Calculated properties

Calculations on NbN-gated GaN with a 12-monolayer nitride barrier (layer sequence 7×Al, 1×In, 4×Al) and In in channel monolayer 2 at strain ε = −0.3% with PBE (remark: planes in order from the GaN) yield a sheet density of 14.2 10¹²/cm², a smallest out-of-plane buckling of a nitride atomic layer of 0.58 Å, a 2D electron gas depth of 3.86 Å and an energy splitting between quantized subbands of 0.773 eV. Calculations on TiN on nitride planes Al·Al·Al·Al·Al·Al·Al·Al·Al·Al·Ga·Ga·Ga·Ga on GaN at −1% strain, In in channel plane 3 with PBE (remark: planes in order from the GaN) yield a sheet density of 21.4 10¹²/cm², an avg. barrier height of 1.76 eV, a smallest out-of-plane buckling of a nitride atomic layer of 0.59 Å, a 2D electron gas depth of 5.89 Å and an energy splitting between quantized subbands of 1.04 eV. With PBE, we obtain for −1.2%-strained GaN heterostructure with five AlN and then three GaN monolayers, a top layer of MoN and indium in plane 4 of the channel (remark: planes in order from the GaN) a sheet density of 16.6 10¹²/cm², a smallest out-of-plane buckling of a nitride atomic layer of 0.60 Å, a 2D electron gas depth of 8.09 Å and an energy splitting between quantized subbands of 1.09 eV. Calculations on NbC/AlN (12 ML)/GaN at a strain of −2% with In in channel plane 5 with PBE (remark: planes in order from the GaN) yield a sheet density of 21.0 10¹²/cm², an avg. barrier height of 2.06 eV, a smallest out-of-plane buckling of a nitride atomic layer of 0.61 Å, a 2D electron gas depth of 10.3 Å and an energy splitting between quantized subbands of 0.968 eV. With LDA, we obtain for Hf/AlN (14 ML)/GaN at −0.6% strain with In in channel plane 2 (remark: planes in order from the GaN) a sheet density of 52.4 10¹²/cm², a smallest out-of-plane buckling of a nitride atomic layer of 0.54 Å, a 2D electron gas depth of 3.31 Å and an energy splitting between quantized subbands of 0.976 eV. Calculations on TiC/AlN (14 ML)/GaN at −2% strain with In in channel layer 4 with PBE (remark: planes in order from the GaN) yield a sheet density of 18.2 10¹²/cm², an avg. barrier height of 2.37 eV, a smallest out-of-plane buckling of a nitride atomic layer of 0.61 Å, a 2D electron gas depth of 8.18 Å and an energy splitting between quantized subbands of 1.15 eV. Calculations on Zr on nitride planes Al·Al·Al·Al·Al·Al·Ga on GaN at −1.5% strain, In in channel plane 2 with PBE (remark: planes in order from the GaN) yield a sheet density of 10.2 10¹²/cm², an avg. barrier height of 1.93 eV, a smallest out-of-plane buckling of a nitride atomic layer of 0.60 Å, a 2D electron gas depth of 3.85 Å and an energy splitting between quantized subbands of 0.939 eV. With LDA, we obtain for the TaC-gated AlN/GaN heterostructure (ε = +0%, barrier thickness 8 ML, In at channel plane 2) (remark: planes in order from the GaN) a sheet density of 6.58 10¹²/cm², an avg. barrier height of 2.18 eV, a smallest out-of-plane buckling of a nitride atomic layer of 0.55 Å, a 2D electron gas depth of 3.56 Å and an energy splitting between quantized subbands of 0.802 eV.